## rock-salt AgF (Fm-3m)
DFT-PBEsol results
remark: doubtful
DOS near EF (about ±0.2 eV): 0.239 states/eV per atom

## Co3Au3Sn2 (#160)
LAK results
DOS near EF (about ±0.2 eV): 0.443 states/eV per atom
spin polarisation of the electronic states near the Fermi level: -28.83 %
maximum atom-resolved spin moment: 2.141 μ_B

## CaZn2Cu3 (#65), +3% strain along the [100] axis, no transverse cell relaxation
DFT-PBEsol results
remark: doubtful: the k-mesh, or the interpolation on it, may be too coarse
DOS near EF (about ±0.2 eV): 0.445 states/eV per atom

## Ag3Ga5 (#38), at the lattice parameters of Ag3Al5
DFT-PBEsol results
remark: doubtful
DOS near EF (about ±0.2 eV): 0.353 states/eV per atom

## PtWSe4 (P2/m)
DFT-PBE results
DOS near EF (about ±0.2 eV): 0.536 states/eV per atom

## Hf2CN (#123), ε_biax = +3% in the (100) plane, all other strains zero
DFT-r2SCAN results
DOS near EF (about ±0.2 eV): 0.224 states/eV per atom
average Fermi velocity: 9.085 10⁵ m/s

## Fe3IrPt3Ni (#10)
DFT (LDA) results
DOS near EF (about ±0.2 eV): 0.820 states/eV per atom
spin polarisation of the electronic states near the Fermi level: -24.85 %
maximum atom-resolved spin moment: 2.881 μ_B

## fluorite-type PtSn2 (Fm-3m)
WC results
DOS near EF (about ±0.2 eV): 0.341 states/eV per atom
average Fermi velocity: 9.015 10⁵ m/s

## zinc-blende GaBi
DFT-PBE results
DOS near EF (about ±0.2 eV): 0.090 states/eV per atom
polycrystalline shear modulus in the Voigt-Reuss-Hill approximation: 20.11 GPa
E_VRH: 50.83 GPa
C11: 54.06 GPa
C12: 26.75 GPa
C44: 26.07 GPa

## ZrAg5Sn2 (#25)
DFT-PBEsol results
DOS near EF (about ±0.2 eV): 0.440 states/eV per atom

## NbWS2Se2 (P3m1), +3% biaxial strain in the (0001) plane
GFN1-xTB (tight binding) results
DOS near EF (about ±0.2 eV): 0.814 states/eV per atom
E_strained − E_unstrained: 16.26 meV/atom
mean in-plane normal stress in the tension-positive convention: 4.583 GPa

## ScVAlC (#187), -3% strain along the [11-20] axis, no transverse cell relaxation
DFT-PBEsol results
DOS near EF (about ±0.2 eV): 0.514 states/eV per atom
E_strained − E_unstrained: 10.50 meV/atom
uniaxial stress σ (positive in tension): -8.142 GPa

## WSiC2 (P3m1)
DFT-PBEsol results
remark: doubtful: the average over energy may be far from the value at the Fermi level itself, and can even change the other way
DOS near EF (about ±0.2 eV): 0.331 states/eV per atom

## TaNbC2 (P3m1), on the lattice of TaNbN2
DFT-PBEsol results
DOS near EF (about ±0.2 eV): 0.672 states/eV per atom
average Fermi velocity: 4.052 10⁵ m/s

## CrFePt3Ni3 (#115)
MS2 results
DOS near EF (about ±0.2 eV): 0.824 states/eV per atom
spin polarisation of the electronic states near the Fermi level: 29.38 %
maximum atom-resolved spin moment: 3.275 μ_B

## Cd3Zn3C2Te2 (#35), +3.6% (001) biaxial strain
rSCAN results
remark: doubtful
DOS near EF (about ±0.2 eV): 0.207 states/eV per atom

## Ru2Co3Ni3 (#115)
DFT-r2SCAN results
DOS near EF (about ±0.2 eV): 0.709 states/eV per atom
spin polarisation of the electronic states near the Fermi level: -17.94 %
maximum atom-resolved spin moment: 1.900 μ_B

## ordered W0.5Mo0.5 (#123)
RPBE results
DOS near EF (about ±0.2 eV): 0.545 states/eV per atom

## MnCo2Pt3Ni2 (#99)
RPBE results
DOS near EF (about ±0.2 eV): 1.289 states/eV per atom
spin polarisation of the electronic states near the Fermi level: -58.15 %
maximum atom-resolved spin moment: 3.502 μ_B

## Si2CGe (#115), -1% (001) biaxial strain
DFT-PBE results
DOS near EF (about ±0.2 eV): 0.227 states/eV per atom
E_strained − E_unstrained: 2.331 meV/atom
mean in-plane normal stress in the tension-positive convention: -2.223 GPa

## Fe3CoNi3 (#8)
DFT-r2SCAN results
DOS near EF (about ±0.2 eV): 0.829 states/eV per atom
spin polarisation of the electronic states near the Fermi level: -65.15 %
maximum atom-resolved spin moment: 2.866 μ_B

## Ga2NP (#187)
DFT (LDA) results
remark: doubtful: it relaxed to a cell whose proportions differ from the given one's by over 8%
DOS near EF (about ±0.2 eV): 0.057 states/eV per atom

## HfMoN (#156), at the lattice parameters of HfMoC
DFT-PBE results
DOS near EF (about ±0.2 eV): 0.347 states/eV per atom
average Fermi velocity: 5.549 10⁵ m/s

## Pt6AgIn (#123), +2% (110) biaxial strain
DFT-PBEsol results
DOS near EF (about ±0.2 eV): 0.911 states/eV per atom
E_strained − E_unstrained: 11.95 meV/atom
mean in-plane normal stress in the tension-positive convention: 6.246 GPa